Computed values

At the HSE06 ΔSCF on r2SCAN+rVV10 geometries level, an O atom (bonded to C and Al, and to Ga of the surface) of intact adsorbed AlMe2(OiPr) on clean (10-10) surface of GaN (adsorbed at a surface density of 1.01 × 10¹⁴ per cm²) (remark: not checked against measurements; at best metastable, as a reacted form is lower) shows an O 1s core-electron binding energy shift (ΔCEBE) from O bonded to both C and Al in an isolated (CH3)2AlOCH(CH3)2 molecule of -0.08 eV.
At the hybrid DFT (HSE06) level, the Ti_Hf–Al_Si complex in hafnon (HfO4Si) (charge +2, spin 3/2, about C1 symmetry, nucleus: Si with 4 O at 1.60 to 1.66 Å, 3.52 Å from the atom with the most spin) (remark: the isotropic part lacks core polarization) shows a ²⁹Si HFC A_xx (principal value of smallest magnitude) of 11.8 MHz, a median-magnitude eigenvalue of A(²⁹Si) of 12.4 MHz and a largest-magnitude principal value of the ²⁹Si hyperfine tensor of 12.8 MHz.
At the ωB97M-V/SMD//B3LYP-D4 with no outer waters level, [Mn(C2H3N3)2(H2O)4]²⁺(aq) (octahedral, sextet, ligand bound by 2 ring N, protonated at ring N ×2; ligand, in any protonation state: 1,2,4-triazole) shows a highest occupied MO energy of -9.445 eV, a LUMO energy (may be a diffuse state) of 0.443 eV, a ΔE_solv (continuum model) of -770.2 kJ/mol and a magnitude of the dipole moment with the center of mass as origin of 10.22 D.
At the DFT (r2SCAN) level, interstitial O near the Si(001)/Si4O5N2 interface (distance to interface 1 = 0.1 Å, in a-Si4O5N2, CN(Si) = 2 at q = 0, CN(Si) = 2 at q = -2) (remark: one site in one model; its rebonding leaves an atom further out short of a bond; the same calculation in HSE06 missed its lab check) shows an effective correlation energy U for defect charge q = -1 of -3.00 eV.